Computed values

Calculations on β-hexaboron monoxide with diffusion Monte Carlo on cohesion (with LDA's fixed nodes) yield a cohesive energy by diffusion Monte Carlo of 6.33 eV per atom. With diffusion Monte Carlo on cohesion (with LDA's fixed nodes), we obtain for cubic barium difluoride in Fm-3m a cohesive energy by diffusion Monte Carlo of 5.40 eV per atom. Experiment gives it a cohesive energy of 366.7 kcal/mol. Calculations on SrAsF5 in Pbcm with diffusion Monte Carlo on cohesion (with LDA's fixed nodes) yield a cohesive energy by diffusion Monte Carlo of 4.35 eV per atom. Calculations on CsCl-type caesium iodide with diffusion Monte Carlo on cohesion (with LDA's fixed nodes) yield a cohesive energy by diffusion Monte Carlo of 2.93 eV per atom. Experimentally, it has a cohesive energy of 2.68 eV per atom. Calculations on CaAl2Si2-type BaMg2As2 in P-3m1 with diffusion Monte Carlo on cohesion (with LDA's fixed nodes) yield a cohesive energy by diffusion Monte Carlo of 3.25 eV per atom. Calculations on LiSrP in P63/mmc with diffusion Monte Carlo on cohesion (with LDA's fixed nodes) yield a cohesive energy by diffusion Monte Carlo of 3.39 eV per atom. With diffusion Monte Carlo on cohesion (with LDA's fixed nodes), we obtain for Li2SiO3 in Cmc21 a cohesive energy by diffusion Monte Carlo of 5.47 eV per atom. Calculations on cubic strontium dichloride with diffusion Monte Carlo on cohesion (with LDA's fixed nodes) yield a cohesive energy by diffusion Monte Carlo of 4.33 eV per atom. Experimentally, it has a cohesive energy of 295.2 kcal/mol. With diffusion Monte Carlo on cohesion (with LDA's fixed nodes), we obtain for Li2SrSiSe4 in I-42m a cohesive energy by diffusion Monte Carlo of 3.88 eV per atom. Calculations on ordered MgTe0.2Se0.8 in I-4m2 with diffusion Monte Carlo on cohesion (with LDA's fixed nodes) yield a cohesive energy by diffusion Monte Carlo of 3.45 eV per atom. With diffusion Monte Carlo on cohesion (with LDA's fixed nodes), we obtain for As in I213 a cohesive energy by diffusion Monte Carlo of 2.81 eV per atom. In the lab, As (R-3m) shows a cohesive energy of 285.3 kJ/mol (0 K). With diffusion Monte Carlo on cohesion (with LDA's fixed nodes), we obtain for lithium metaborate in I-42d a cohesive energy by diffusion Monte Carlo of 5.96 eV per atom. Calculations on KAl3Si3O10(OH)2 in Cc with diffusion Monte Carlo on cohesion (with LDA's fixed nodes) yield a cohesive energy by diffusion Monte Carlo of 5.92 eV per atom. Calculations on MgAl2Se2S2 in R-3m with diffusion Monte Carlo on cohesion (with LDA's fixed nodes) yield a cohesive energy by diffusion Monte Carlo of 4.14 eV per atom. Calculations on hexagonal diyttrium dioxide sulfide with diffusion Monte Carlo on cohesion (with LDA's fixed nodes) yield a cohesive energy by diffusion Monte Carlo of 6.99 eV per atom. Calculations on KMgAs in P4/nmm with diffusion Monte Carlo on cohesion (with LDA's fixed nodes) yield a cohesive energy by diffusion Monte Carlo of 2.61 eV per atom.